Simulation summary

| Compound | Case | Theory | Remark | ⁶⁷Zn NMR quadrupolar coupling parameter C_Q [MHz] | Quadrupole asymmetry parameter η |
|---|---|---|---|---|---|
| amorphous InGaZnO4 with a low mass density of 5.53 g cm⁻³ | Zn atom (bonded to 4 O; to 5 O without the defect; 3.42 Å from the defect) at an O vacancy holding one H (charge -1; as H on metal; the missing O was bonded to 2 In, 1 Ga and 1 Zn; nearest metals Zn at 1.6 Å, In at 2.0 Å, In at 2.7 Å, Ga at 3.3 Å and Zn at 3.4 Å) | r2SCAN | such values missed their lab check; a learned potential made the glass; metals trap two of the electrons, and in HSE06 such forms are almost never as stable as charge +1; includes a lasting rearrangement of the glass; the sign means little, as η is near 1 | -20.7 | 0.90 |